First-principles data

When SrPd6Al4 (P-6m2, No. 187) is calculated with r²SCAN, the mean Bader charge (Sr) is 1.38 e, the mean Bader charge (Pd) is -1.31 e and the mean Bader charge (Al) is 1.62 e.

We ran r²SCAN on RhPd3Cu2 (P4/mmm, No. 123) and found that its reflectance (450 nm) is 62 %, its reflectance (550 nm) is 67 %, its reflectance (633 nm) is 70 % and its reflectance (650 nm) is 70 %.

When Ba3CdSb2O9 (P-3m1, No. 164) is calculated with r²SCAN, the volume is 14 Å³/atom.

When Cs2AgPdF6 (Fm-3m) is calculated with r²SCAN, the mean Bader basin volume (Cs) is 30.7 Å³, the mean Bader basin volume (Ag) is 16.7 Å³, the mean Bader basin volume (Pd) is 12.6 Å³ and the mean Bader basin volume (F) is 13.6 Å³.

When Ba3TeSe2 (P-3m1, No. 164) is calculated with r2SCAN+rVV10, the gap slope with pressure is -51.3 meV/GPa, the computed gap slope with log volume is 1.93 eV, the computed least direct gap slope with log volume is 2.01 eV and the hydrostatic bulk modulus is 37.6 GPa.

When Cs2Ga2O(BO3)2 (P2_1/c, No. 14) is calculated with r²SCAN, the elastic constant (C44) is 23.3 GPa, the elastic constant (C55) is 15.9 GPa, the elastic constant (C66) is 21.1 GPa, the elastic constant (C15) is 4.1 GPa, the elastic constant (C25) is -3.2 GPa and the elastic constant (C35) is 5.2 GPa.

We ran r²SCAN on CaPd8 (I4/mmm, No. 139) (remark: metallic, and in good metals electrons carry most of the heat) and found that its bulk over shear modulus is 3.18, its longitudinal sound speed is 4.45 km/s, its transverse sound speed is 2.10 km/s, its mean sound speed is 2.36 km/s, its Debye temperature is 280 K and its minimum lattice thermal conductivity is 0.76 W/(m K).

When ZrWGe (Pnma, No. 62) is calculated with r²SCAN, the states at the Fermi level per eV per atom of its element (Zr 4d) is 0.51, the states at the Fermi level per eV per atom of its element (W 5d) is 0.49, the states at the Fermi level per eV per atom of its element (Ge 4s) is 0.007 and the states at the Fermi level per eV per atom of its element (Ge 4p) is 0.078.

When Tl3TaS4 (I-43m, No. 217) is calculated with r2SCAN shifted to the HSE06 gap with spin–orbit coupling, the refractive index at long wavelengths is 2.63, the electronic permittivity is 6.92, the refractive index at 589 nm is 2.87, the Abbe number is 8.0, the onset of direct absorption at 1 per μm is 2.95 eV and the computed onset above band gap is 0.29 eV.

We ran r2SCAN+rVV10 on C11H13NO (P2_1, No. 4) and found that its formation energy is -0.2 eV/atom.

When HfPd3Al2 (P-3m1, No. 164) is calculated with r²SCAN, the mean Bader basin volume (Hf) is 12.7 Å³, the mean Bader basin volume (Pd) is 21.4 Å³ and the mean Bader basin volume (Al) is 8.4 Å³.

When vanadium(IV) sulfide (Fmm2, No. 42) is calculated with r2SCAN+rVV10, the electron mass (along c) is 1.0 m_e and the electron mass (along a) is 1.5 m_e.